{"compound": "Bi transport along the coincidence interface of Cu(111) with TaN(0001) of WC type, N-terminated", "system": "periodic interface cell with 4:3 surface cells, 30° between the lattices, TaN strain -0.6% × -0.6%", "method": "DFT-PBEsol", "remark": "the same calculation in r2SCAN missed its lab check; an idealized interface", "segregation energy relative to the most stable site in bulk Cu (negative = favourable) [eV]": -0.04}
{"compound": "H diffusion along the coincidence interface of Cu(111) with Ta-terminated trigonal Ta2N(0001)", "system": "periodic interface cell with 13:9 surface cells, 13.9° between the lattices, Ta2N strain -1.2% × -1.2%", "method": "RPBE", "remark": "the same calculation in r2SCAN missed its lab check; an idealized interface", "segregation energy relative to the most stable site in bulk Cu (negative = favourable) [eV]": -0.55}
{"compound": "Ni at the Σ5 (001) twist grain boundary in fcc Cu", "system": "1.56 solute atoms per nm²", "method": "DFT-PBEsol", "remark": "the same calculation in r2SCAN missed its lab check; the solute's site lies off the boundary plane", "min. E_seg, E(most stable segregation site) − E(most stable site in bulk Cu) [eV]": 0.02}
{"compound": "Mg diffusion along the coincidence interface of Cu(111) with O-terminated α-quartz SiO2(0001)", "system": "matched at 4:1 surface cells, rotated by 0°, SiO2 strained by 2.8% and 2.8%", "method": "DFT-r2SCAN", "remark": "this method missed its lab check; an idealized interface; the defect probably lies lower away from the interface", "segregation energy relative to the most stable site in bulk Cu (negative = favourable) [eV]": -3.14}
{"compound": "Sn diffusion along the Cu(111)/Al-terminated α-Al2O3(0001) coincidence interface", "system": "periodic interface cell with 13:4 surface cells, 13.9° between the lattices, Al2O3 strain -4.2% × -4.2%", "method": "RPBE", "remark": "the same calculation in r2SCAN missed its lab check; an idealized interface; metastable, as the host can rebuild around the defect; the cell's two interfaces act on each other across the thin layer", "segregation energy relative to the most stable site in bulk Cu (negative = favourable) [eV]": -0.96}
{"compound": "interphase-boundary diffusion of Sn along the coincidence-matched Cu(111)/Ti(0001) interface", "system": "CSL-type match of 4:3 surface cells, in-plane rotation 30°, Ti strain -0.6% and -0.6%", "method": "DFT-PBEsol", "remark": "the same calculation in r2SCAN missed its lab check; an idealized interface", "segregation energy relative to the most stable site in bulk Cu (negative = favourable) [eV]": -0.27}
{"compound": "diffusion of Hf along the coincidence interface between Cu(111) and N-terminated TiN(111)", "system": "periodic interface cell with 4:3 surface cells, 30° between the lattices, TiN strain -2.4% × -2.4%", "method": "RPBE", "remark": "the same calculation in r2SCAN missed its lab check; an idealized interface", "segregation energy relative to the most stable site in bulk Cu (negative = favourable) [eV]": -2.99}
{"compound": "interphase-boundary diffusion of Cl along the coincidence-matched Cu(111)/Ru(0001) interface", "system": "CSL-type match of 13:12 surface cells, in-plane rotation 16.1°, Ru strain -2.7% and -2.7%", "method": "DFT-PBEsol", "remark": "the same calculation in r2SCAN missed its lab check; an idealized interface", "segregation energy relative to the most stable site in bulk Cu (negative = favourable) [eV]": -0.45}